{"compound": "In2O3 in the amorphous state", "system": "In atom (bonded to 5 O; 3.35 Å from the defect) at an O vacancy (charge +2; the missing O was bonded to 3 In; nearest metals In at 2.1 Å, In at 2.2 Å, In at 2.4 Å, In at 2.8 Å and In at 3.3 Å)", "method": "r²SCAN", "remark": "such values missed their lab check, which had only other elements; a learned potential made the glass", "QCC C_Q for In-115 [MHz]": 150, "quadrupolar asymmetry": 0.57}
{"compound": "amorphous In-Ga oxide (In:Ga = 2:1)", "system": "In atom (bonded to 6 O; to 5 O without the defect; 2.54 Å from the defect) at an O vacancy (charge +2; the missing O was bonded to 3 In; nearest metals In at 1.8 Å, In at 2.1 Å, In at 2.5 Å, In at 3.3 Å and Ga at 3.3 Å)", "method": "LAK on r2SCAN geometries", "remark": "such values missed their lab check, which had only other elements; a learned potential made the glass; includes a lasting rearrangement of the glass", "QCC C_Q for In-115 [MHz]": 126}
{"compound": "amorphous In-Ga-Zn-O (In:Ga:Zn = 10:1:1)", "system": "In atom (bonded to 5 O; 3.03 Å from the defect) at an O vacancy holding two H (charge 0; as two H on metals; the missing O was bonded to 3 In and 1 Ga; nearest metals Ga at 1.8 Å, In at 2.3 Å, In at 2.4 Å, In at 2.5 Å and In at 3.6 Å)", "method": "HSE06 on r2SCAN geometries", "remark": "such values missed their lab check, which had only other elements; a learned potential made the glass; includes a lasting rearrangement of the glass", "QCC C_Q for In-115 [MHz]": 212}
{"compound": "a-InZnO (In:Zn = 2:1)", "system": "In atom (neighbours O at 2.06, 2.17, 2.17, 2.22 and 2.23 Å; H at 1.92 Å; nearest metal In at 2.97 Å; 1.92 Å from the defect) at interstitial H (charge -1; as H on metal; nearest metals In at 1.9 Å, In at 2.0 Å, In at 2.2 Å, In at 3.0 Å and Zn at 3.3 Å)", "method": "r²SCAN", "remark": "such values missed their lab check, which had only other elements; a learned potential made the glass; usually not the lowest form at this charge; includes a lasting rearrangement of the glass", "QCC C_Q for In-115 [MHz]": -182, "quadrupolar asymmetry": 0.32}
{"compound": "amorphous In-Zn oxide (In:Zn = 5:1)", "system": "In atom (bonded to 5 O; 2.87 Å from the defect) at interstitial H (charge +1; as a hydroxyl; nearest metals In at 2.6 Å, In at 2.8 Å, In at 2.9 Å, In at 2.9 Å and In at 3.1 Å)", "method": "LAK on r2SCAN geometries", "remark": "such values missed their lab check, which had only other elements; a learned potential made the glass", "QCC C_Q for In-115 [MHz]": -254}